First-principles data

| Compound | Symmetry | System | Theory | Remark | Result |
|---|---|---|---|---|---|
| gallium nitride | - | pair made of substitutional magnesium on the gallium site and substitutional tin on the gallium site, charge 0, atom: N with 2 Ga at 1.93 Å, 1 Sn at 2.01 Å and 1 Mg at 2.06 Å, 2.0 Å from the defect | PBEsol ΔSCF on r2SCAN geometries | such values missed their lab check | N 1s binding energy shift with respect to the pristine bulk -0.20 eV |
| Zn_3 on bare β-Mo2N-type tetragonal W2N(001) | - | not reacted with the substrate | r2SCAN+rVV10 | this method missed its lab check; the slab's magnetism may be an artefact; the surface is metastable, as it has a lower form | total energy difference, heaped or upright configuration minus flat-lying configuration 1.74 eV |
| rhenium | P6_3/mmc | freestanding 1.12-nm-thick (0001)-oriented thin film, conduction along [1-100] at 300 K, 5 atomic planes thick | r2SCAN | not checked against measurements | ballistic conductance divided by width (Gb/W) 18.3 G₀/nm; area-normalized ballistic conductance 1.27 ×10¹⁵ S/m²; bulk-normalized ballistic conductance per area 1.14; σ/σ_bulk (same constant τ) 1.28 |
| a 2-atom Rh cluster on bare monoclinic WO3(001) | - | unreacted with the surface | r2SCAN+rVV10 | this method missed its lab check; an atom lies within the surface | total energy difference, heaped or upright configuration minus flat-lying configuration 0.49 eV |
| aminated monoclinic HfO2(001) covered with bridging NH2 (3.8 per nm²) and bridging OH (3.8 per nm²) | - | band of the Hf-O stretch of O bonded to Hf and Mo (mixed with the antisymmetric Hf-N stretch of NH bonded to two Hf and Mo; the higher in wavenumber of 2 such; one mode per cell) at the reacting site after the step N-H* + MoO2Cl2 → N-MoO2Cl* + HCl, lateral cell size 1.1 nm² | r2SCAN+rVV10 | not checked against measurements; the product may have lower forms; less sure, as it couples to atoms that were held | surface-normal component of the infrared intensity per cell 0.0 km/mol |
| amorphous multicomponent oxide with In, Ga and Zn cations in a mole ratio of 1:3:2 | - | pristine | HSE06 ΔSCF on r2SCAN geometries | such values missed their lab check; a learned potential made the glass | shift in the mean O 1s − Ga 2p binding-energy difference vs. crystalline β-Ga2O3, averaged over 8 quenched samples -0.18 eV; minimum over 8 quenched samples of the shift in mean BE(O 1s) − BE(Ga 2p) from crystalline β-Ga2O3 -0.29 eV; shift of the mean BE(O 1s) − BE(Ga 2p) versus crystalline β-Ga2O3, maximum over 8 quenched samples -0.07 eV; 1σ dispersion over 8 quenched configurations of the change in the site-averaged BE difference, O 1s minus Ga 2p 0.08 eV; change in the mean O 1s − In 3d binding-energy difference relative to crystalline In2O3, mean over 8 quenched samples 0.23 eV; Δ(mean ΔBE O 1s − In 3d) vs crystalline In2O3, lowest among 8 quenched samples 0.04 eV |
| Ir(111) surface with a 1/4 ML (2×2) oxygen overlayer in fcc hollow sites | - | W atom (bonded to O and 4 Cl, and to O of the surface) of intact adsorbed WOCl4, coverage 0.98 × 10¹⁴ cm⁻² | r2SCAN ΔSCF on r2SCAN+rVV10 geometries | not checked against measurements; partly dissociated, with a bond stretched by over 18%; at best metastable, as a reacted form is lower; a bond of the surface opens; less sure for a transition metal in a compound | ΔBE(W 4f7/2) vs. W bonded to O and 4 Cl in WOCl4(g) (adsorbate-free surface work function added) -3.60 eV; initial-state part of the W 4f7/2 shift (relative to W bonded to O and 4 Cl in gaseous WOCl4, after adding the adsorbate-free surface's work function) -1.13 eV; final-state (screening) part of the W 4f7/2 shift (relative to W bonded to O and 4 Cl in gaseous WOCl4, after adding the adsorbate-free surface's work function) -2.47 eV |
| the aqueous cleavage of the In-O bond of In(OH)2(H2O)-OIn(OH)2(H2O) (a cluster model of In2O3) by H2PO4⁻ | - | 3 further explicit waters, etchant at 1 mol/L, a path on which the metal first binds the new group | r2SCAN-D4/SMD//B3LYP-D4 | this method missed its lab check; includes the metal's uptake of water; the metal may hold too few waters; forms with a further bridge, which can be much lower, were left out | Gibbs free energy of the reactant complex relative to the separated reactants at 25 °C -82.8 kJ mol⁻¹; first transition-state free energy with respect to infinitely separated reactants (indium–oxygen bond formation and hydrogen transfer, 25 °C) -69.9 kJ mol⁻¹; ΔG(INT) relative to isolated reactants (bond unbroken, new metal-bound group other than H₂O, T = 25 °C) -112.9 kJ mol⁻¹; G_rel(TS2) at 25 °C (In–O bond rupture, isolated reactants = 0) -70.4 kJ mol⁻¹; relative free energy of the product complex (PC) at 25 °C, with the sum of the isolated reactants set to zero -80.3 kJ mol⁻¹ |
| Si(001)-(2×1) slab with the remaining surface sites passivated by hydrogen | - | band of the antisymmetric deformation of SiH3 bonded to Ge (2 modes per cell) at the reacting site after the step SiH4(g) → SiH3* + H* (at the two atoms of one dimer (bare Si and bare Ge)), lateral cell size 2.4 nm² | r2SCAN+rVV10 | not checked against measurements; the product may have lower forms | surface-normal component of the infrared intensity per cell 3.4 km/mol |
| molybdenum phosphide | P-6m2 | magnesium interstitial migration | RPBE on r2SCAN geometries | not checked against measurements | in-plane migration barrier, (001) plane 0.91 eV; migration barrier in all three dimensions 1.39 eV; solution energy at the highest saddle point, relative to bulk Mg 6.74 eV |
| O at the asymmetric 104° grain boundary (2 -3 5)/(-1 0 -1) in MnP-type NiSi | - | lowest arrangement found, 3.16 solute atoms per nm² | r2SCAN | not checked against measurements; the solute changed the boundary's structure; may depend on the cell's size | mean E_seg per solute atom (vs. most stable site in bulk NiSi, negative = bound) -2.77 eV |
| diffusion of the pair of substitutional Cl and a vacancy on Ir sites along the Σ5 (310)[001] symmetric tilt grain boundary in CsCl-type IrAl | - | - | r2SCAN | not checked against measurements; a lower path may exist | diffusion barrier along [001] 3.08 eV |
| Hf(NMe2)4 adsorbed on bare tetragonal SrTiO3(001), TiO2-ended | - | intact molecule, surface coverage 0.83 nm^-2 | RPBE-D3//r2SCAN+rVV10 | not checked against measurements; partly dissociated, with a bond stretched by over 18%; the real surface's reconstruction is left out; at best metastable, as a reacted form is lower in r2SCAN+rVV10; a bond of the surface opens | adsorption energy (negative if bound) -3.74 eV |
| gaseous Y(iPr-fmd)2 | - | name: bis(N,N'-diisopropylformamidinato)yttrium | binary-encounter-Bethe (BEB) theory on G0W0 levels//ωB97X-D3(BJ) | not checked against measurements | total electron impact ionisation cross-section at 50 eV 52.8 Å²; total electron impact ionisation cross-section at 70 eV 55.3 Å²; total electron impact ionisation cross-section at 100 eV 53.3 Å²; total electron impact ionisation cross-section at 200 eV 41.8 Å²; total electron impact ionisation cross-section at 500 eV 24.4 Å²; total electron impact ionisation cross-section at 1000 eV 14.7 Å² |
| CuAl2 | I4/mcm | free-standing 0.75 nm thick (101) film, 12 atomic layers, both faces Al-terminated and cut 0.34 Å above the next Cu layer, with 4.3 Cl atoms/nm² adsorbed in an ordered layer on the top face | r2SCAN | - | adsorption height of Cl relative to the highest film atom 1.81 Å; minimum distance between adsorbed Cl and its nearest Al neighbor 2.19 Å; minimum distance between adsorbed Cl and its nearest Cu neighbor 2.48 Å |
| tetragonal (P42/nmc) HfO2 with Y on 6.25% of the cation sites and compensating vacancies on 1.56% of the O sites | - | clamped to the polar phase's (111) plane at -3% biaxial strain, in its own lowest orientation, one quasi-random Hf30Y2O63 cell | r2SCAN+rVV10 | this method missed its lab check; the tetragonal cell is distorted, and is tetragonal only on average | relative energy with respect to the ferroelectric Pca2_1 film -21.4 meV per formula unit |
| an N dangling bond (backed by two Si) with added H near the interface of SiO2 on Si3N4 (model 2) | - | 2.9 Å into the amorphous Si3N4 from interface 2 | HISS | one site in one model; a lower structure may be missing; not checked against measurements | passivation energy with respect to molecular H2 for EF at midgap of amorphous Si3N4 (exothermic < 0) -1.99 eV |
| gallium zinc oxide (amorphous, 1 Ga per 2 Zn) | - | O atom (bonded to 4 Zn; 2.90 Å from the defect) at an O vacancy holding two H (charge 0; as two H on metals; the missing O was bonded to 1 Ga and 3 Zn; nearest metals Zn at 2.0 Å, Ga at 2.2 Å, Zn at 2.3 Å, Zn at 2.3 Å and Ga at 3.3 Å) | r2SCAN | such values missed their lab check; a learned potential made the glass | oxygen-17 quadrupolar coupling C_Q 2.52 MHz; EFG tensor asymmetry 0.48 |
| near-interface Si dangling bond with three C back-bonds at SiO2 on both polar faces of 4H-SiC, in model 3 | - | 0.6 Å into the 4H-SiC from interface 1, the Si face, (0001), of 4H-SiC against SiO2, total charge 0, reaction: Si• + NH3 → Si-NH2 + H | HSE06 + transition-state theory with a kT/h prefactor | one path at one site in one model; the dangling bond's spin starts on another atom; the bonds that change differ from those named; the released atom ends up bonded, not free; not checked against measurements | log10(kf/s⁻¹) with zero-point energy correction at 125 °C 6.0; log10(kf/s⁻¹) with zero-point energy correction at 400 °C 9.0; log10 of the reverse-reaction rate per second with zero-point vibrational energy correction, 125 °C -7.2; log10 of the reverse-reaction rate per second with zero-point vibrational energy correction, 400 °C 1.2 |
| bare Pt(111) substrate | - | ordered monolayer of the carboxylic acid C3H6O2 (R-COOH → RCOO* + ½ H2, R = ethyl) | BEEF-vdW on rev-vdW-DF2 geometries | not checked against measurements; a small difference, which magnifies errors | differential reaction energy per molecule from 3.75 to 4.28 molecules/nm² (negative = favorable) -0.1 eV; differential reaction energy per molecule from 4.28 to 5.00 molecules/nm² (negative = favorable) 0.2 eV |
| the reaction Mo(cyclo[CCHCHCHCH])(Cp)* → Mo(Cp)* + cyclo[CCHCHCHCH]* on Si-terminated hexagonal MoSi2(10-11) | - | - | rev-vdW-DF2 | this method puts whole depositions too far uphill | ΔE_rxn (species adsorbed separately) -0.34 eV |
| carbon | Fd-3m | pair made of a substitutional oxygen atom and a substitutional oxygen atom, charge -1, spin 1/2, about Cs symmetry, nucleus: O with 2 C at 1.38 Å, part of the defect, 2.04 Å from the atom with the most spin | DD-PBE0 on HSE06 geometries | - | isotropic ¹⁷O hyperfine constant A_iso -150 MHz; ¹⁷O dipolar hyperfine coupling T (A∥ = a_iso + 2T) -16.1 MHz; CQ(¹⁷O) -12.9 MHz; net spin within the atom's Voronoi cell 0.098 electrons |
| single Co adatom on Ru(0001) with Au in a quarter of its top layer | - | - | transition-state theory on RPBE with r2SCAN+rVV10's prefactor | not checked against measurements; the added element's arrangement is assumed | single-path hopping rate in the most favorable direction at 25 °C 0.11 s⁻¹; single-path hopping rate in the most favorable direction at 100 °C 55 s⁻¹; single-path hopping rate in the most favorable direction at 250 °C 64000 s⁻¹; single-path hopping rate in the most favorable direction at 400 °C 3.2e+06 s⁻¹ |
| alpha-alumina | - | pair made of substitutional yttrium on the aluminum site and an oxygen vacancy, charge -1, spin 1/2, about C1 symmetry, nucleus: O with 4 Al at 1.84 to 2.05 Å, 2.99 Å from the atom with the most spin | HSE06 | - | smallest-magnitude principal value of the ¹⁷O hyperfine tensor -51.2 MHz; ¹⁷O principal hyperfine coupling constant (middle by magnitude) -51.5 MHz; oxygen-17 hyperfine interaction tensor eigenvalue farthest from zero -66.4 MHz; core-polarization contribution to the ¹⁷O isotropic hyperfine coupling constant 2.93 MHz |